crystal	symmetry	system	functional	result
SrAuZn3	I4mm	-	PBEsol	resistivity–mean free path product in the basal plane 9.299 10⁻¹⁶ Ω m²; c-axis resistivity scaling figure of merit (ρ0λ) 16.68 10⁻¹⁶ Ω m²; Poisson's ratio (Voigt–Reuss–Hill average) 0.362; isotropic aggregate VP 3.408 km/s; transverse wave speed cT in a polycrystalline solid 1.583 km/s; θD from the mean sound velocity 195.2 K
Na2Ga2O2SSe	Pm	+2% biaxial strain in the (001) plane	r2SCAN	cell length a 5.760 Å; length of lattice vector b 3.809 Å; c lattice constant 7.125 Å; mass per unit volume 3.489 g/cc; avg. NN distance rNN 2.107 Å; shortest Na nearest-neighbour distance 2.351 Å